Relaxed structures from a DFT study of P on Cl's site in free-standing monolayer BiOCl

They can include metastable forms and reference structures, such as a clean host or a free molecule. Learned potentials proposed many of the starting structures, and made any amorphous part.

A slab (Bi50Cl49O50P, charge -2), relaxed in r2SCAN+rVV10:
150
Lattice="19.2536 0 0 0 19.2536 0 0 0 21" pbc="T T F"
Cl 0.012 0.013 7.807
Cl 3.841 0.012 7.807
Cl 7.753 0.001 7.783
Cl 15.352 0.001 7.784
Cl 0.013 3.837 7.806
Cl 3.839 3.839 7.807
Cl 7.749 3.854 7.785
Cl 11.552 3.858 7.808
Cl 15.354 3.851 7.785
Cl -0.001 7.748 7.784
Cl 3.85 7.747 7.785
Cl 7.715 7.715 7.806
Cl 11.552 7.705 7.793
Cl 15.388 7.717 7.807
Cl 3.856 11.552 7.807
Cl 7.706 11.552 7.793
Cl 11.552 11.551 7.788
Cl 15.399 11.551 7.794
Cl 19.249 11.553 7.807
Cl 3.851 15.355 7.783
Cl 7.718 15.387 7.807
Cl 11.552 15.399 7.794
Cl 15.386 15.386 7.808
Cl 19.252 15.354 7.784
Cl 11.553 19.25 7.808
Bi 1.922 1.927 9.202
Bi 5.796 1.923 9.241
Bi 9.623 1.926 9.223
Bi 13.481 1.926 9.222
Bi 17.308 1.926 9.243
Bi 1.926 5.799 9.239
Bi 9.621 5.778 9.214
Bi 13.487 5.778 9.216
Bi 1.925 9.626 9.222
Bi 5.777 9.621 9.215
Bi 9.625 9.625 9.21
Bi 13.481 9.624 9.211
Bi 17.327 9.62 9.216
Bi 1.925 13.483 9.222
Bi 5.778 13.487 9.215
Bi 9.625 13.481 9.21
Bi 13.481 13.481 9.211
Bi 17.327 13.488 9.216
Bi 1.927 17.309 9.245
Bi 9.62 17.328 9.216
Bi 13.487 17.328 9.216
Bi 5.736 5.734 9.257
Bi 17.372 5.734 9.261
Bi 5.732 17.374 9.26
Bi 17.374 17.374 9.262
O 5.839 0.012 10.459
O 17.266 0.013 10.46
O 3.869 1.927 10.475
O 7.725 1.928 10.496
O 11.552 1.926 10.49
O 15.378 1.927 10.496
O 19.236 1.927 10.477
O 5.832 3.84 10.462
O 17.27 3.839 10.463
O 1.926 3.87 10.473
O 9.626 3.862 10.479
O 13.478 3.862 10.48
O 0.013 5.836 10.461
O 3.838 5.833 10.461
O 7.709 5.79 10.49
O 11.553 5.782 10.478
O 15.395 5.791 10.493
O 1.926 7.726 10.494
O 5.789 7.709 10.49
O 9.632 7.708 10.475
O 13.472 7.709 10.475
O 17.314 7.71 10.492
O 3.861 9.627 10.478
O 7.708 9.632 10.473
O 11.552 9.63 10.472
O 15.396 9.632 10.475
O 19.244 9.626 10.479
O 1.925 11.553 10.488
O 5.782 11.553 10.477
O 9.63 11.551 10.471
O 13.474 11.551 10.472
O 17.322 11.552 10.478
O 3.861 13.479 10.478
O 7.709 13.471 10.474
O 11.552 13.473 10.473
O 15.395 13.471 10.476
O 19.243 13.479 10.479
O 1.925 15.379 10.497
O 5.792 15.394 10.492
O 9.633 15.396 10.474
O 13.472 15.396 10.475
O 17.312 15.394 10.493
O 0.011 17.266 10.461
O 3.84 17.266 10.459
O 7.711 17.313 10.492
O 11.552 17.323 10.479
O 15.394 17.314 10.494
O 1.925 19.237 10.478
O 9.625 19.245 10.478
O 13.478 19.244 10.479
Bi 11.552 -0.001 11.746
Bi 7.682 3.868 11.732
Bi 11.552 3.852 11.747
Bi 15.424 3.867 11.732
Bi 3.868 7.682 11.731
Bi 11.553 7.701 11.737
Bi 19.24 7.682 11.732
Bi -0.002 11.555 11.746
Bi 3.852 11.554 11.746
Bi 7.701 11.553 11.736
Bi 11.552 11.552 11.733
Bi 15.403 11.553 11.738
Bi 3.869 15.427 11.731
Bi 11.553 15.403 11.737
Bi 19.239 15.427 11.732
Bi 7.679 19.237 11.732
Bi 15.425 19.239 11.732
Bi 7.703 7.703 11.75
Bi 15.403 7.703 11.753
Bi 7.703 15.403 11.752
Bi 15.402 15.403 11.753
Bi 0.164 0.168 11.919
Bi 3.686 0.17 11.917
Bi 0.161 3.698 11.908
Bi 3.701 3.703 11.898
P 1.926 1.927 13.217
Cl 5.752 1.927 13.178
Cl 9.655 1.927 13.161
Cl 13.446 1.927 13.162
Cl 17.354 1.926 13.18
Cl 1.924 5.751 13.178
Cl 5.824 5.828 13.169
Cl 9.645 5.798 13.161
Cl 13.457 5.798 13.161
Cl 17.275 5.829 13.168
Cl 5.796 9.645 13.159
Cl 9.636 9.636 13.16
Cl 13.465 9.637 13.161
Cl 17.307 9.646 13.16
Cl 1.926 9.655 13.16
Cl 1.925 13.445 13.161
Cl 5.798 13.454 13.161
Cl 9.637 13.464 13.16
Cl 13.464 13.464 13.161
Cl 17.305 13.454 13.161
Cl 5.831 17.273 13.168
Cl 9.647 17.306 13.161
Cl 13.455 17.306 13.161
Cl 17.271 17.272 13.169
Cl 1.924 17.35 13.18

A slab (Bi50Cl49O50P, charge -2), relaxed in HSE06:
150
Lattice="19.2772 0 0 0 19.2772 0 0 0 21" pbc="T T F"
Cl 0.012 0.014 7.806
Cl 3.844 0.014 7.806
Cl 7.765 0.01 7.774
Cl 15.367 0.008 7.776
Cl 0.015 3.841 7.806
Cl 3.84 3.841 7.806
Cl 15.369 3.849 7.777
Cl 7.76 3.851 7.778
Cl 11.566 3.862 7.802
Cl 7.728 7.729 7.798
Cl 11.566 7.714 7.785
Cl 15.402 7.73 7.799
Cl 0.007 7.762 7.776
Cl 3.849 7.76 7.777
Cl 3.861 11.565 7.801
Cl 7.714 11.564 7.785
Cl 11.565 11.564 7.779
Cl 15.418 11.565 7.785
Cl 19.272 11.565 7.802
Cl 0.006 15.367 7.775
Cl 3.849 15.368 7.775
Cl 7.732 15.4 7.798
Cl 11.566 15.418 7.785
Cl 15.4 15.4 7.798
Cl 11.566 19.273 7.802
Bi 1.927 1.928 9.208
Bi 9.635 1.928 9.229
Bi 13.5 1.928 9.229
Bi 9.634 5.786 9.222
Bi 13.5 5.787 9.223
Bi 1.928 9.637 9.229
Bi 5.786 9.634 9.222
Bi 9.637 9.637 9.216
Bi 13.497 9.636 9.216
Bi 17.347 9.634 9.222
Bi 1.928 13.501 9.229
Bi 5.786 13.501 9.222
Bi 9.636 13.497 9.216
Bi 13.497 13.497 9.216
Bi 17.347 13.502 9.222
Bi 9.633 17.347 9.222
Bi 13.5 17.347 9.222
Bi 5.814 1.926 9.251
Bi 17.32 1.928 9.254
Bi 5.736 5.735 9.265
Bi 17.399 5.735 9.267
Bi 1.927 5.815 9.25
Bi 1.928 17.322 9.256
Bi 5.732 17.4 9.266
Bi 17.401 17.401 9.267
O 5.86 0.01 10.451
O 17.273 0.01 10.452
O 3.871 1.931 10.486
O 7.737 1.931 10.495
O 11.566 1.929 10.49
O 15.396 1.93 10.497
O 19.263 1.93 10.488
O 5.851 3.847 10.458
O 17.278 3.847 10.456
O 1.929 3.872 10.485
O 9.638 3.868 10.48
O 13.496 3.868 10.48
O 7.721 5.798 10.492
O 11.567 5.791 10.475
O 15.412 5.799 10.493
O 0.01 5.856 10.454
O 3.846 5.851 10.458
O 1.929 7.737 10.495
O 5.797 7.721 10.492
O 9.644 7.718 10.473
O 13.488 7.719 10.473
O 17.335 7.722 10.493
O 3.867 9.638 10.479
O 7.718 9.644 10.472
O 11.566 9.642 10.47
O 15.415 9.645 10.472
O 19.267 9.638 10.479
O 1.928 11.567 10.49
O 5.79 11.567 10.475
O 9.642 11.565 10.47
O 13.49 11.565 10.47
O 17.343 11.567 10.475
O 3.867 13.497 10.479
O 7.72 13.487 10.472
O 11.566 13.489 10.471
O 15.413 13.486 10.472
O 19.266 13.497 10.479
O 1.928 15.397 10.497
O 5.801 15.411 10.493
O 9.646 15.414 10.471
O 13.486 15.414 10.472
O 17.332 15.41 10.493
O 0.009 17.273 10.452
O 3.848 17.274 10.452
O 7.723 17.334 10.493
O 11.566 17.344 10.475
O 15.41 17.333 10.494
O 1.928 19.264 10.489
O 9.637 19.267 10.478
O 13.496 19.267 10.479
Bi 11.567 0.002 11.74
Bi 7.694 3.88 11.72
Bi 11.567 3.854 11.74
Bi 15.442 3.881 11.72
Bi 3.88 7.696 11.72
Bi 7.713 7.713 11.743
Bi 11.567 7.711 11.728
Bi 15.421 7.713 11.745
Bi 19.254 7.694 11.72
Bi 0.002 11.569 11.74
Bi 3.854 11.57 11.74
Bi 7.711 11.567 11.727
Bi 11.567 11.567 11.723
Bi 15.422 11.567 11.728
Bi 3.881 15.444 11.719
Bi 7.713 15.421 11.744
Bi 11.567 15.422 11.727
Bi 15.421 15.421 11.745
Bi 19.253 15.444 11.719
Bi 7.691 19.253 11.719
Bi 15.442 19.253 11.719
Bi 0.179 0.185 11.929
Bi 3.677 0.187 11.925
Bi 0.176 3.688 11.915
Bi 3.693 3.698 11.903
P 1.929 1.929 13.226
Cl 5.728 1.93 13.192
Cl 9.676 1.93 13.168
Cl 13.453 1.929 13.17
Cl 17.406 1.928 13.193
Cl 1.928 5.728 13.192
Cl 5.84 5.843 13.179
Cl 9.659 5.807 13.167
Cl 13.471 5.808 13.167
Cl 17.288 5.845 13.179
Cl 9.648 9.648 13.165
Cl 13.482 9.649 13.165
Cl 1.929 9.676 13.169
Cl 5.806 9.659 13.166
Cl 17.326 9.66 13.166
Cl 1.928 13.453 13.169
Cl 5.809 13.469 13.167
Cl 9.65 13.48 13.165
Cl 13.481 13.48 13.165
Cl 17.323 13.469 13.167
Cl 5.849 17.286 13.178
Cl 9.661 17.325 13.166
Cl 13.469 17.325 13.167
Cl 17.283 17.284 13.179
Cl 1.928 17.405 13.193

A slab (Bi50Cl49O50P), relaxed in r2SCAN+rVV10:
150
Lattice="19.2536 0 0 0 19.2536 0 0 0 21" pbc="T T F"
Cl 0.017 0.008 6.907
Cl 3.834 0.008 6.907
Cl 0.009 3.814 6.901
Cl 3.842 3.815 6.9
Cl 7.721 3.829 6.86
Cl 11.553 3.845 6.879
Cl 15.385 3.829 6.862
Cl 0.007 7.729 6.87
Cl 3.843 7.73 6.869
Cl 7.707 7.711 6.882
Cl 11.552 7.703 6.87
Cl 15.398 7.71 6.882
Cl 0.004 11.572 6.888
Cl 3.847 11.572 6.888
Cl 7.694 11.563 6.865
Cl 11.552 11.561 6.867
Cl 15.411 11.562 6.865
Cl 0.006 15.395 6.889
Cl 3.844 15.395 6.888
Cl 7.683 15.406 6.887
Cl 11.553 15.406 6.869
Cl 15.422 15.406 6.888
Cl 7.7 19.243 6.882
Cl 11.553 19.242 6.879
Cl 15.407 19.243 6.883
Bi 5.799 13.454 8.245
Bi 17.306 13.455 8.246
Bi 1.925 1.912 8.26
Bi 9.631 1.929 8.265
Bi 13.473 1.93 8.265
Bi 5.814 1.959 8.269
Bi 17.29 1.959 8.27
Bi 1.926 5.784 8.297
Bi 5.746 5.751 8.297
Bi 9.624 5.782 8.261
Bi 13.481 5.781 8.262
Bi 17.36 5.752 8.297
Bi 1.926 9.614 8.266
Bi 5.781 9.613 8.261
Bi 9.629 9.622 8.257
Bi 13.477 9.622 8.257
Bi 17.325 9.613 8.262
Bi 1.926 13.479 8.267
Bi 9.632 13.475 8.257
Bi 13.474 13.475 8.257
Bi 1.926 17.315 8.299
Bi 5.755 17.346 8.285
Bi 9.627 17.326 8.259
Bi 13.477 17.326 8.259
Bi 17.349 17.346 8.286
O 5.797 0.013 9.536
O 17.309 0.013 9.538
O 7.72 1.916 9.539
O 11.552 1.922 9.534
O 15.384 1.916 9.539
O 5.828 3.842 9.513
O 17.278 3.842 9.515
O 9.626 3.854 9.526
O 13.479 3.854 9.527
O 0.01 5.818 9.524
O 3.842 5.818 9.522
O 7.709 5.787 9.538
O 11.552 5.777 9.525
O 15.395 5.786 9.538
O 1.926 7.715 9.545
O 5.786 7.706 9.54
O 9.634 7.706 9.522
O 13.471 7.706 9.523
O 17.319 7.706 9.541
O 3.857 9.621 9.532
O 7.707 9.632 9.523
O 11.553 9.632 9.522
O 15.398 9.632 9.524
O 19.248 9.621 9.532
O 5.778 11.55 9.523
O 17.326 11.55 9.524
O 1.926 11.555 9.536
O 9.629 11.555 9.521
O 13.476 11.555 9.521
O 3.864 13.482 9.535
O 7.704 13.476 9.522
O 11.553 13.479 9.52
O 15.4 13.476 9.522
O 19.241 13.482 9.536
O 5.774 15.39 9.54
O 9.628 15.4 9.526
O 13.476 15.4 9.527
O 17.331 15.39 9.541
O 7.699 17.321 9.536
O 11.552 17.321 9.524
O 15.406 17.321 9.537
O 9.63 19.242 9.53
O 13.475 19.242 9.53
O 3.863 1.916 9.562
O 19.242 1.916 9.564
O 1.926 3.842 9.559
O 1.925 15.398 9.566
O 0.018 17.299 9.56
O 3.833 17.297 9.558
O 1.926 19.248 9.59
Bi 11.551 -0.001 10.798
Bi 3.887 0.087 10.825
Bi 19.216 0.085 10.824
Bi 7.694 3.868 10.786
Bi 11.552 3.854 10.796
Bi 15.411 3.868 10.787
Bi 3.867 7.683 10.789
Bi 7.708 7.701 10.804
Bi 11.553 7.701 10.791
Bi 15.398 7.701 10.804
Bi 19.24 7.683 10.79
Bi 0.002 11.523 10.803
Bi 3.849 11.522 10.803
Bi 7.705 11.546 10.786
Bi 11.553 11.548 10.788
Bi 15.4 11.546 10.787
Bi 3.914 15.341 10.759
Bi 19.19 15.34 10.76
Bi 7.722 15.399 10.803
Bi 11.552 15.401 10.79
Bi 15.382 15.4 10.804
Bi 7.721 19.241 10.794
Bi 15.382 19.242 10.795
Bi 0.09 3.773 10.935
Bi 3.76 3.77 10.936
P 1.928 1.943 12.104
Cl 5.749 1.909 12.214
Cl 9.644 1.91 12.184
Cl 13.461 1.91 12.184
Cl 17.355 1.909 12.214
Cl 1.924 5.744 12.22
Cl 5.827 5.822 12.2
Cl 9.641 5.787 12.181
Cl 13.463 5.788 12.181
Cl 17.277 5.821 12.201
Cl 5.787 9.648 12.185
Cl 9.634 9.642 12.18
Cl 13.47 9.642 12.18
Cl 17.318 9.648 12.185
Cl 1.926 9.66 12.189
Cl 1.926 13.458 12.203
Cl 5.771 13.484 12.186
Cl 9.627 13.481 12.182
Cl 13.478 13.481 12.182
Cl 17.334 13.484 12.187
Cl 5.81 17.299 12.216
Cl 9.63 17.314 12.187
Cl 13.476 17.313 12.187
Cl 17.296 17.299 12.217
Cl 1.944 2.249 14.14

A slab (Bi50Cl49O50P), relaxed in HSE06:
150
Lattice="19.2772 0 0 0 19.2772 0 0 0 21" pbc="T T F"
Cl 7.734 3.809 6.837
Cl 15.4 3.809 6.837
Cl 0.013 7.747 6.849
Cl 3.844 7.748 6.849
Cl 11.567 7.712 6.848
Cl 7.702 11.585 6.845
Cl 11.567 11.587 6.845
Cl 15.432 11.584 6.844
Cl 0.034 0.009 6.905
Cl 3.823 0.009 6.906
Cl 3.863 3.819 6.897
Cl 11.567 3.836 6.862
Cl 19.272 3.818 6.897
Cl 7.73 7.73 6.861
Cl 15.404 7.729 6.861
Cl 0.004 11.587 6.871
Cl 3.853 11.587 6.872
Cl 0.011 15.417 6.88
Cl 3.847 15.417 6.881
Cl 7.686 15.431 6.87
Cl 11.567 15.431 6.852
Cl 15.447 15.431 6.869
Cl 7.7 19.26 6.873
Cl 11.567 19.259 6.864
Cl 15.434 19.26 6.872
Bi 9.641 9.632 8.247
Bi 13.494 9.632 8.247
Bi 5.809 13.464 8.237
Bi 17.326 13.463 8.237
Bi 1.928 1.89 8.279
Bi 9.643 1.933 8.259
Bi 13.491 1.934 8.259
Bi 5.828 1.978 8.269
Bi 17.306 1.978 8.269
Bi 1.928 5.789 8.311
Bi 5.738 5.753 8.294
Bi 9.636 5.793 8.255
Bi 13.499 5.793 8.255
Bi 17.395 5.752 8.294
Bi 1.929 9.62 8.258
Bi 5.793 9.622 8.254
Bi 17.342 9.622 8.254
Bi 1.929 13.497 8.266
Bi 9.645 13.49 8.251
Bi 13.489 13.49 8.25
Bi 1.928 17.334 8.307
Bi 9.642 17.346 8.254
Bi 13.492 17.346 8.254
Bi 5.77 17.36 8.283
Bi 17.364 17.361 8.282
O 5.793 0.004 9.54
O 17.341 0.005 9.539
O 7.731 1.907 9.529
O 11.567 1.921 9.522
O 15.403 1.907 9.529
O 5.869 3.849 9.484
O 17.267 3.849 9.486
O 9.637 3.856 9.51
O 13.497 3.856 9.51
O 0.003 5.849 9.501
O 3.853 5.85 9.5
O 7.729 5.8 9.528
O 11.567 5.782 9.509
O 15.406 5.799 9.528
O 1.928 7.725 9.537
O 5.801 7.722 9.531
O 9.653 7.717 9.502
O 13.481 7.717 9.502
O 17.333 7.722 9.53
O 3.865 9.631 9.518
O 7.723 9.648 9.506
O 11.567 9.649 9.508
O 15.411 9.648 9.505
O 19.27 9.631 9.518
O 1.928 11.567 9.526
O 5.788 11.562 9.509
O 9.643 11.575 9.505
O 13.492 11.575 9.504
O 17.346 11.562 9.508
O 3.871 13.494 9.522
O 7.713 13.494 9.508
O 11.567 13.501 9.504
O 15.421 13.494 9.507
O 19.263 13.494 9.522
O 5.78 15.407 9.528
O 9.637 15.42 9.516
O 13.496 15.42 9.515
O 17.353 15.408 9.527
O 7.707 17.344 9.526
O 11.567 17.338 9.51
O 15.427 17.344 9.525
O 9.643 19.26 9.522
O 13.491 19.26 9.522
O 3.866 1.916 9.576
O 19.267 1.917 9.575
O 1.928 3.842 9.584
O 1.929 15.414 9.562
O 0.017 17.324 9.562
O 3.839 17.325 9.563
O 1.928 19.271 9.588
Bi 3.928 15.339 10.745
Bi 19.206 15.339 10.744
Bi 11.567 0.001 10.782
Bi 3.927 0.054 10.793
Bi 19.208 0.055 10.793
Bi 7.702 3.883 10.761
Bi 11.567 3.86 10.77
Bi 15.432 3.882 10.762
Bi 3.879 7.687 10.765
Bi 7.717 7.707 10.785
Bi 11.567 7.712 10.768
Bi 15.418 7.706 10.785
Bi 19.255 7.686 10.765
Bi 0.004 11.525 10.782
Bi 3.853 11.525 10.782
Bi 7.717 11.555 10.763
Bi 11.567 11.56 10.764
Bi 15.418 11.555 10.763
Bi 7.735 15.413 10.782
Bi 11.567 15.419 10.769
Bi 15.399 15.412 10.781
Bi 7.747 19.266 10.779
Bi 15.388 19.265 10.778
Bi 0.123 3.728 10.972
Bi 3.73 3.727 10.972
P 1.926 1.97 12.141
Cl 5.746 1.912 12.216
Cl 9.661 1.899 12.178
Cl 13.473 1.9 12.177
Cl 17.385 1.912 12.214
Cl 1.928 5.735 12.223
Cl 5.867 5.85 12.196
Cl 9.663 5.799 12.17
Cl 13.471 5.798 12.169
Cl 17.268 5.848 12.195
Cl 1.928 9.687 12.183
Cl 5.803 9.671 12.177
Cl 9.655 9.662 12.169
Cl 13.48 9.662 12.169
Cl 17.331 9.67 12.176
Cl 1.928 13.485 12.202
Cl 5.778 13.505 12.179
Cl 9.637 13.506 12.172
Cl 13.498 13.507 12.172
Cl 17.356 13.505 12.179
Cl 5.793 17.321 12.219
Cl 9.638 17.334 12.181
Cl 13.496 17.335 12.18
Cl 17.34 17.321 12.218
Cl 1.915 2.313 14.163

A slab (Bi50Cl49O50P, charge +2, net moment 2 μB), relaxed in HSE06:
150
Lattice="19.2772 0 0 0 19.2772 0 0 0 21" pbc="T T F"
Cl 0.077 7.644 7.521
Cl 3.775 7.644 7.519
Cl 11.566 0.011 7.591
Cl 0.075 0.078 7.588
Cl 3.779 0.078 7.588
Cl 7.664 0.062 7.609
Cl 15.467 0.062 7.61
Cl 7.662 3.837 7.616
Cl 15.471 3.837 7.617
Cl 11.566 3.851 7.589
Cl 7.687 7.681 7.587
Cl 11.566 7.715 7.572
Cl 15.446 7.68 7.587
Cl -0.001 11.584 7.563
Cl 3.855 11.584 7.563
Cl 7.702 11.564 7.58
Cl 11.566 11.57 7.575
Cl 15.43 11.564 7.58
Cl 0.002 15.44 7.577
Cl 3.854 15.44 7.577
Cl 7.696 15.459 7.59
Cl 11.566 15.453 7.585
Cl 15.435 15.459 7.59
Cl 0.047 3.855 7.671
Cl 3.806 3.857 7.671
Bi 1.93 6.029 8.804
Bi 1.927 1.72 8.894
Bi 9.636 5.806 8.941
Bi 13.496 5.805 8.941
Bi 9.646 9.65 8.937
Bi 13.486 9.651 8.937
Bi 1.928 9.755 8.94
Bi 9.633 1.928 8.95
Bi 13.499 1.927 8.95
Bi 5.776 1.958 9.015
Bi 17.357 1.958 9.016
Bi 5.761 5.77 8.987
Bi 17.372 5.77 8.986
Bi 5.798 9.662 8.965
Bi 17.334 9.662 8.965
Bi 1.927 13.498 8.959
Bi 5.791 13.501 8.956
Bi 9.64 13.502 8.955
Bi 13.492 13.502 8.954
Bi 17.341 13.501 8.956
Bi 1.927 17.252 8.965
Bi 5.791 17.338 8.985
Bi 17.341 17.339 8.985
Bi 9.645 17.355 8.955
Bi 13.487 17.354 8.955
O 5.763 0.04 10.244
O 9.626 0.008 10.229
O 13.505 0.008 10.229
O 17.368 0.038 10.244
O 7.711 1.949 10.243
O 11.566 1.93 10.22
O 15.421 1.949 10.244
O 9.646 3.865 10.219
O 13.486 3.865 10.219
O 0.08 5.739 10.229
O 3.775 5.742 10.227
O 7.717 5.78 10.229
O 11.566 5.799 10.206
O 15.415 5.78 10.228
O 5.758 7.693 10.212
O 9.631 7.72 10.207
O 13.501 7.72 10.207
O 17.374 7.693 10.212
O 1.927 7.768 10.151
O 7.7 9.634 10.208
O 11.566 9.643 10.197
O 15.432 9.634 10.208
O 0.003 9.665 10.197
O 3.851 9.665 10.197
O 1.927 11.59 10.219
O 5.797 11.568 10.21
O 9.637 11.568 10.205
O 13.495 11.568 10.205
O 17.335 11.568 10.21
O 3.868 13.496 10.215
O 7.719 13.503 10.222
O 11.566 13.505 10.212
O 15.413 13.502 10.222
O 19.264 13.496 10.214
O 1.927 15.401 10.233
O 5.798 15.429 10.223
O 9.634 15.44 10.216
O 13.498 15.439 10.216
O 17.334 15.428 10.223
O 0.002 17.32 10.226
O 3.852 17.32 10.227
O 7.698 17.374 10.233
O 11.566 17.363 10.212
O 15.433 17.374 10.233
O 1.927 19.236 10.213
O 0.123 2.02 10.329
O 3.731 2.021 10.329
O 5.805 3.871 10.307
O 17.327 3.871 10.307
Bi 11.566 0.018 11.486
Bi 7.806 3.879 11.497
Bi 11.566 3.862 11.475
Bi 15.325 3.878 11.497
Bi 0.027 7.721 11.466
Bi 3.83 7.718 11.466
Bi 7.72 7.733 11.46
Bi 11.566 7.714 11.467
Bi 15.412 7.733 11.459
Bi 3.873 11.569 11.487
Bi 7.722 11.577 11.483
Bi 11.566 11.568 11.467
Bi 15.41 11.577 11.483
Bi 19.259 11.57 11.487
Bi 3.87 15.401 11.498
Bi 7.724 15.416 11.49
Bi 11.566 15.436 11.477
Bi 15.409 15.416 11.49
Bi 19.262 15.403 11.498
Bi 0.01 19.249 11.506
Bi 3.847 19.246 11.505
Bi 7.73 19.269 11.475
Bi 15.403 19.269 11.476
Bi 4.064 3.892 11.669
Bi 19.067 3.897 11.669
O 1.932 2.777 12.703
Cl 1.928 5.907 12.842
Cl 1.926 9.644 12.829
Cl 5.77 9.639 12.841
Cl 9.629 9.639 12.839
Cl 13.504 9.638 12.838
Cl 17.363 9.638 12.841
Cl 9.636 13.5 12.847
Cl 13.496 13.5 12.847
Cl 9.653 1.942 12.873
Cl 13.479 1.943 12.872
Cl 5.741 5.767 12.923
Cl 9.647 5.798 12.863
Cl 13.486 5.798 12.863
Cl 17.392 5.763 12.924
Cl 1.928 13.483 12.853
Cl 5.798 13.49 12.857
Cl 17.333 13.489 12.857
Cl 1.926 17.296 12.866
Cl 5.753 17.377 12.871
Cl 9.63 17.367 12.854
Cl 13.501 17.366 12.854
Cl 17.377 17.373 12.871
Cl 5.667 2.028 12.956
Cl 17.461 2.026 12.953
P 1.927 1.438 13.481

A slab (Bi50Cl49O50P, charge +2), relaxed in HSE06:
150
Lattice="19.2772 0 0 0 19.2772 0 0 0 21" pbc="T T F"
Cl 0.002 0 7.424
Cl 19.256 15.349 7.614
Cl 15.392 15.391 7.621
Cl 15.35 19.255 7.615
Cl 3.811 0.015 7.655
Cl 11.49 0.025 7.676
Cl 0.016 3.811 7.657
Cl 11.509 3.844 7.71
Cl 15.399 3.87 7.653
Cl 11.555 7.67 7.677
Cl 15.473 7.664 7.675
Cl 0.026 11.488 7.676
Cl 3.844 11.508 7.709
Cl 15.439 11.512 7.658
Cl 7.673 11.554 7.676
Cl 11.568 11.566 7.659
Cl 3.87 15.398 7.652
Cl 11.514 15.438 7.657
Cl 7.665 15.472 7.673
Cl 7.605 0.108 7.763
Cl 7.592 3.838 7.834
Cl 3.923 3.923 7.841
Cl 0.109 7.603 7.764
Cl 3.839 7.592 7.835
Cl 7.68 7.678 7.779
Bi 1.651 1.65 8.691
Bi 13.431 1.897 9.024
Bi 17.229 1.912 8.972
Bi 13.489 5.778 9.034
Bi 17.35 5.797 9.039
Bi 13.487 9.644 9.038
Bi 1.897 13.43 9.023
Bi 17.326 13.446 9.016
Bi 5.777 13.488 9.033
Bi 9.644 13.487 9.038
Bi 13.479 13.479 9.027
Bi 1.913 17.227 8.971
Bi 5.797 17.349 9.037
Bi 13.446 17.326 9.016
Bi 17.256 17.256 8.981
Bi 9.619 1.928 9.101
Bi 9.65 5.838 9.125
Bi 1.928 9.618 9.101
Bi 9.646 9.646 9.068
Bi 17.348 9.62 9.06
Bi 5.838 9.65 9.125
Bi 9.62 17.348 9.059
Bi 5.781 2.041 9.238
Bi 2.042 5.78 9.24
Bi 5.792 5.792 9.269
O 19.197 1.825 10.142
O 1.827 19.195 10.142
O 19.221 17.299 10.214
O 17.3 19.22 10.214
O 11.555 1.911 10.327
O 15.387 1.9 10.273
O 13.481 3.839 10.298
O 17.306 3.815 10.277
O 11.582 5.771 10.338
O 15.419 5.769 10.3
O 9.716 7.735 10.32
O 13.502 7.705 10.303
O 17.37 7.674 10.333
O 15.427 9.61 10.303
O 7.736 9.715 10.32
O 11.588 9.66 10.313
O 17.346 11.534 10.298
O 1.912 11.554 10.327
O 5.772 11.582 10.337
O 9.661 11.587 10.313
O 13.504 11.559 10.289
O 3.84 13.48 10.297
O 7.705 13.502 10.302
O 11.56 13.504 10.289
O 15.41 13.471 10.283
O 19.252 13.464 10.282
O 1.901 15.386 10.272
O 5.77 15.418 10.299
O 9.611 15.427 10.302
O 13.472 15.409 10.283
O 17.312 15.389 10.252
O 3.817 17.304 10.275
O 11.535 17.345 10.298
O 15.39 17.312 10.252
O 7.674 17.37 10.332
O 13.465 19.252 10.283
O 5.715 0.006 10.387
O 9.604 0.001 10.353
O 3.658 1.878 10.382
O 7.704 1.954 10.443
O 1.878 3.659 10.384
O 9.642 3.851 10.397
O 0.007 5.715 10.389
O 1.956 7.703 10.444
O 0.002 9.603 10.354
O 3.852 9.642 10.397
O 7.753 5.808 10.5
O 5.809 7.754 10.5
O 5.815 3.908 10.622
O 3.91 5.814 10.623
P 2.716 2.715 11.393
Bi 19.209 19.208 11.395
Bi 15.389 15.389 11.547
Bi 19.234 15.395 11.525
Bi 15.395 19.234 11.526
Bi 15.35 3.825 11.557
Bi 19.063 3.843 11.576
Bi 11.607 3.862 11.605
Bi 11.582 7.728 11.584
Bi 15.392 7.7 11.556
Bi 19.25 7.716 11.62
Bi 3.862 11.607 11.605
Bi 7.728 11.582 11.583
Bi 11.566 11.567 11.574
Bi 15.408 11.553 11.562
Bi 19.26 11.561 11.583
Bi 3.826 15.349 11.556
Bi 7.7 15.392 11.555
Bi 11.553 15.408 11.562
Bi 3.844 19.062 11.574
Bi 7.716 19.25 11.619
Bi 11.561 19.259 11.582
Bi 7.878 3.86 11.714
Bi 7.738 7.738 11.732
Bi 3.862 7.877 11.715
Bi 4.397 4.395 12.355
Cl 13.515 1.9 12.942
Cl 17.321 1.878 12.914
Cl 13.538 9.643 12.946
Cl 1.901 13.515 12.942
Cl 9.645 13.536 12.946
Cl 13.509 13.508 12.931
Cl 17.337 13.494 12.923
Cl 1.879 17.32 12.913
Cl 13.495 17.337 12.923
Cl 17.336 17.335 12.881
Cl 9.663 1.896 13.021
Cl 17.394 5.635 12.976
Cl 13.538 5.742 12.96
Cl 9.784 5.805 13.012
Cl 17.359 9.606 12.957
Cl 1.897 9.664 13.021
Cl 9.722 9.721 12.986
Cl 5.806 9.786 13.012
Cl 5.744 13.538 12.959
Cl 5.636 17.393 12.975
Cl 9.607 17.358 12.956
Cl 5.616 1.916 13.093
Cl 1.92 5.617 13.095
Cl 6.368 6.378 13.576
